DFT results

the gas-phase dissociation AlMe3(OH2)⁻ → AlMe3⁻ + H2O was studied in ωB97M-V//ωB97X-D3(BJ) (remark: not checked against measurements; more diffuse functions might bind the anion more), where its 0 K dissociation energy equals 0.94 eV.

Cu_i in amorphous Ru₄₆W₂₈N₂₆ (relaxation started from the biggest holes in the network, averaged over sites) was studied in r²SCAN (remark: not checked against measurements; a learned potential made the glass; the glass settled further at some sites), where its solution energy relative to bulk Cu equals 0.36 eV.

Within r²SCAN+rVV10, tetragonal (P42/nmc) HfO2 with Ti on 6.25% of the cation sites (clamped to the polar phase's (111) plane at +2% biaxial strain, in its own lowest orientation, one quasi-random Hf30Ti2O64 cell) (remark: this method missed its lab check; the tetragonal cell is distorted, and is tetragonal only on average) is found to have a film energy relative to the polar orthorhombic phase (Pca2_1) film of 35.7 meV per formula unit.

Within r²SCAN-D4//ωB97X-D3(BJ), the gas-phase ion-pair formation e⁻ + Ta(NtBu)Cl → Ta(NtBu)⁺ + Cl⁻ + e⁻ (remark: not checked against measurements; a ground state's spin is unsure) is found to have a thermodynamic threshold (T = 0 K) of 7.89 eV.

Within RPBE//r²SCAN+rVV10, the reaction PH3(g) + H* → PH2* + H2(g) (exchange with a surface group; the two bonds swap partners) at a surface Ge atom next to Si on hydrogen-passivated silicon (001) surface with 2×1 periodicity (slab model with a 2.36 nm² lateral cell) (remark: not checked against measurements) is found to have an energy of adsorption before reaction, with negative values for bound states of 0.21 eV, a reaction energy ΔE, separated reactants → separated products of -0.11 eV, a reaction energy to the adsorbed product state, referenced to the separated reactants, before desorption of -0.08 eV and an energy of desorption of the gaseous product of -0.03 eV.

Within ωB97M-V//ωB97X-D3(BJ), gaseous GeH3(SMe) (name: (methanethiolato)germane) (remark: not checked against measurements; the ion is at best metastable) is found to have an EA (adiabatic) of -0.28 eV and a first VDE of the corresponding monoanion of 1.30 eV.

A Ga atom (neighbours O at 1.86, 1.91, 1.93, 1.95 and 2.17 Å; nearest metal Ga at 2.76 Å) in glassy InGaZnO₄ (defect-free, melt-quenched sample 8) was studied in r²SCAN ΔSCF (remark: not checked against measurements; a learned potential made the glass), where its Ga 2p core-level shift (CLS) from the mean Ga binding energy in the pristine film equals 0.27 eV.

Within B2GP-PLYP-D3(BJ)//ωB97X-D3(BJ), the gas-phase dissociative ionization e⁻ + LaH(vinyl)2 → La(vinyl)2⁺ + H + 2 e⁻ (remark: not checked against measurements) is found to have a thermodynamic threshold (T = 0 K) of 7.66 eV.

[VF₂(H₂O)₄]+ in water (geometry: octahedral, multiplicity: 3) was studied in B3LYP-D4/C-PCM with 12 explicit outer waters, where its average vanadium–fluorine bond length equals 1.888 angstrom, its ⟨r(V–OH2)⟩ equals 2.062 angstrom, its count of donated hydrogen bonds to outer-sphere water equals 8 and its number of HOH···solute hydrogen bonds from the outer waters equals 3.

Within transition-state theory on optB88-vdW//r²SCAN+rVV10, the reaction N-H* + WF6 → N-WF5* + HF at a full inhibitor layer of acetic acid (bound by AcOH + NH2* → C2H3O2* + NH3; 4.3 per nm²) on NH₂/NH-terminated amorphous Si₃N₄ (4.3 NH₂/nm², 4.3 NH/nm²) (1.16 nm² surface unit cell, gas-phase pressure of 10 Pa) (remark: not checked against measurements; its edge-sharing tetrahedra may be unusually reactive; one patch of a glass that a learned potential made; the slab has a lower form; with estimated vibrations) is found to have an Ea(from adsorbed state, 400 °C) in the Arrhenius rate law of 1.18 eV, a log10 of the forward rate constant from the adsorbed state (s⁻¹) at 400 °C of 2.6, a log10 of the backward rate constant (s⁻¹) at 400 °C of 2.4, an Arrhenius-form activation energy for release of the gaseous product from the surface at 400 °C of 0.40 eV, a 400 °C desorption rate constant of the gaseous product, as log10(k/s⁻¹) of 12.3 and a base-10 logarithm of the reactive sticking coefficient, 400 °C of -9.8.

Within scalar-relativistic CCSD(T), a neutral Cr atom interacting with a neutral Rh atom in vacuum (state: lowest found, energy reference: free atoms) (remark: not checked against measurements) is found to have an energy relative to the separated atoms at R = 0.7 Å of 537.9 eV, an energy relative to the separated atoms at R = 0.8 Å of 302.8 eV, an energy relative to the separated atoms at R = 0.9 Å of 176.9 eV, an energy relative to the separated atoms at R = 1 Å of 105.2 eV, an energy relative to the separated atoms at R = 1.1 Å of 62.26 eV and an energy relative to the separated atoms at R = 1.2 Å of 35.91 eV.

One triplet O2 molecule in amorphous SiO2 of low density (at one cell's bottleneck, centred 3.19 Å from the nearest atom of the undisturbed glass, closest contact O to O 3.19 Å) was studied in r²SCAN on r²SCAN+rVV10 geometries (remark: not checked against measurements; the glass is a bond-switching model; the search can miss sites where the gas takes an electron or reacts; what the saddle joins is unconfirmed; the top is approximate, as no saddle converged), where its ETS − E_gas for permeation (TS: highest point of the easiest path through the glass, gas: free-gas reference state) equals -0.05 eV and its overall diffusion barrier along the optimal minimum-energy path (MEP) through the glass, referenced to the lowest-energy site equals 0.05 eV.

A boron-site vacancy paired with a nitrogen-site vacancy in h-BN (at the measured lattice, charge -1, spin 1/2, about C2v symmetry, nucleus: N with 2 B at 1.39 to 1.40 Å, with the most spin, mean of 2 alike) was studied in r²SCAN on HSE06 geometries (remark: the sign means little, as η is near 1), where its ¹⁴N quadrupole coupling constant e²qQ/h equals -0.86 MHz.

Within r²SCAN+rVV10, nitrogen substituted on the oxygen site at the 180° domain wall on (010) in ferroelectric Pca2_1 HfO₂ (Pbca-like wall, tetragonal mode reversed, polar layers in registry, charge state -1, defect at (0.25, 0.25, 0.25) in the nonpolar parent cell, 4-fold coordinated O site, one defect per 53 Å² of wall, wall motion with O passing through the cation plane) (remark: not checked against measurements; uncorrected for its images' field, which can attract the wall) is found to have an Ea for the wall step through the defect, easier direction of 0.853 eV, an energy barrier for the domain wall to step through the defect in the harder direction of 0.863 eV, an overall energy barrier for the domain wall to pass the defect, easier direction of 0.934 eV and an overall activation energy for the domain wall to cross the defect, harder direction of 0.938 eV.

a self-supporting (011)-cut sheet of orthorhombic HfO₂ (polar space group Pmn2_1, No. 31) made up of 4 layers of cations (hkl for a 3.4 × 5.1 × 3.8 Å cell, adsorbate-free, P+ and P− faces assigned as cut) was studied in r²SCAN+rVV10 (remark: not checked against measurements; the film left that phase as it relaxed, and what it became depends on the search), where its surface excess stress per side of the slab, parallel to the 6.81 Å cell axis (negative if compressive) equals 6.04 N/m, its excess stress per surface transverse to the 6.81 Å cell edge (positive values tensile) equals -0.51 N/m and its magnitude of the excess shear force per unit length per face along the 6.81 Å cell edge equals 1.73 N/m.

An O atom (bonded to 2 In and 2 Ga; 2.58 Å from the defect) at an O vacancy holding one H (charge +1; as H on metal; the missing O was bonded to 1 In and 3 Ga; nearest metals Ga at 1.8 Å, In at 2.0 Å, Ga at 2.5 Å, Ga at 2.7 Å and Ga at 3.0 Å) in amorphous In-Ga oxide (In:Ga = 1:1) was studied in r²SCAN (remark: not checked against measurements; a learned potential made the glass; without the cell's charged background, about 0.2 eV higher per unit of positive charge; with the core hole its sign may differ), where its O 1s BE shift (initial state only) vs. mean O BE of the defect-free film equals 0.27 eV and its O 1s BE shift (initial state only, same atom, defective minus pristine) equals 0.17 eV.